tetragonal YIr$_{2}$PdB (P4/mmm, tetragonal) by DFT (r2SCAN) -> electronic DOS at the Fermi energy 0.15 per eV per atom
orthorhombic V$_{3}$CrB$_{4}$ (Pmm2, orthorhombic) by DFT (r2SCAN) -> electronic DOS at the Fermi energy 0.38 per eV per atom
trigonal Ca$_{3}$Pt$_{9}$B$_{2}$As (P$\bar{3}$m1, trigonal) by DFT (r2SCAN) -> electronic DOS at the Fermi energy 0.26 per eV per atom
hexagonal Zr$_{3}$Ni$_{2}$Zn$_{3}$ (P$\bar{6}$2m, hexagonal) by DFT (r2SCAN) -> electronic DOS at the Fermi energy 0.84 per eV per atom
BaPdBi3 (Pmn21) by r2SCAN+rVV10 -> electronic DOS at the Fermi energy 0.50 per eV per atom
Ca2IrC (P4/mmm) by DFT (r2SCAN) -> electronic DOS at the Fermi energy 0.44 per eV per atom
rhombohedral Nb$_{3}$WS$_{8}$ (R3m, rhombohedral) by r2SCAN+rVV10 -> electronic DOS at the Fermi energy 0.42 per eV per atom
orthorhombic Zr$_{4}$AlC$_{2}$ (Cmcm, orthorhombic) by DFT (r2SCAN) -> electronic DOS at the Fermi energy 0.45 per eV per atom
Y5Rh2In4 (Pbam) by DFT (r2SCAN) -> electronic DOS at the Fermi energy 0.52 per eV per atom
Mn3Pd2Au3 (P-62m) by DFT (r2SCAN) -> electronic DOS at the Fermi energy 0.28 per eV per atom
C54 titanium disilicide (Fddd, orthorhombic) by DFT (r2SCAN) -> electronic DOS at the Fermi energy 0.35 per eV per atom
orthorhombic V$_{6}$Cr$_{5}$Ru (Immm, orthorhombic) by DFT (r2SCAN) -> electronic DOS at the Fermi energy 0.72 per eV per atom
trigonal Y$_{2}$Pt$_{12}$Si$_{7}$ (P$\bar{3}$, trigonal) by DFT (r2SCAN) -> electronic DOS at the Fermi energy 0.23 per eV per atom
Sc2EuTe4 (P2/m, No. 10) by r2SCAN+rVV10 -> electronic DOS at the Fermi energy 0.17 per eV per atom
Y2NiPd (P21/m) by DFT (r2SCAN) -> electronic DOS at the Fermi energy 0.71 per eV per atom
cubic Ni$_{6}$GaGe (Fm$\bar{3}$m, cubic) by DFT (r2SCAN) -> electronic DOS at the Fermi energy 0.63 per eV per atom